Simulation summary

A surface Ga atom (bonded to 3 O, and to O of the adsorbate; 0.1 Å below the adsorbate-free surface's top heavy atom) beside reacted hexafluoroacetylacetone (enol) (split into C5HF6O2 (on Ga and O) and H (on O)) on clean β-Ga$_2$O$_3$(010) surface (at a coverage of 0.73/nm²) was studied in PBEsol ΔSCF on r2SCAN+rVV10 geometries (remark: its lab check passed, but had no case like this; the surface is metastable, as it has a lower form; its calibration, in a metal, may not carry over; other products may be lower), where its Ga 2p3/2 XPS peak position on a binding-energy scale zeroed at the adsorbate-free surface's vacuum level and calibrated with one measured line equals 1123.25 eV.

A surface Ga atom (bonded to 3 O, and to Cl of the adsorbate; 1.9 Å below the adsorbate-free surface's top heavy atom) beside reacted SiH2Cl2 (split into ClH2Si (on O and Zn) and Cl (on Ga)) on bare amorphous InGaZnO4 (coverage 0.86 per nm²) was studied in PBEsol ΔSCF on r2SCAN+rVV10 geometries (remark: its lab check passed, but had no case like this; one small patch, and a learned potential made the glass; its calibration, in a metal, may not carry over; other products may be lower), where its Ga 2p3/2 XPS peak position on a binding-energy scale zeroed at the adsorbate-free surface's vacuum level and calibrated with one measured line equals 1123.08 eV.

A surface Ga atom (bonded to 3 N, and to O of the adsorbate; level with the adsorbate-free surface's top heavy atom; Ga-N 1.85 to 1.96 Å, Ga-adsorbate O 1.90 Å) beside reacted acetylacetone (enol) (split into C5H7O2 (on Ga) and H (on N)) on clean (10$\bar{1}$0)-oriented GaN surface (at a coverage of 1.01/nm²) was studied in PBEsol ΔSCF on r2SCAN+rVV10 geometries (remark: its lab check passed, but had no case like this; its calibration, in a metal, may not carry over; other products may be lower), where its Ga 2p3/2 XPS peak position on a binding-energy scale zeroed at the adsorbate-free surface's vacuum level and calibrated with one measured line equals 1121.63 eV.